formula  system  method  remark  electronic contribution to the reaction energy [eV]  free energy change of the reaction at 200 °C, 1 bar of each gas [eV]  free energy change of the reaction at 300 °C, 1 bar of each gas [eV]  free energy change of the reaction at 400 °C, 1 bar of each gas [eV]
reaction Rh(MeCp)(chd)(g) + 12 HCOOH(g) → Rh(s) + 24 CO(g) + 39/2 H2(g)  chd: 1,3-cyclohexadiene  r2SCAN+rVV10//rev-vdW-DF2  this method missed its lab check, putting depositions too far uphill  31.97  6.61  2.38  -1.88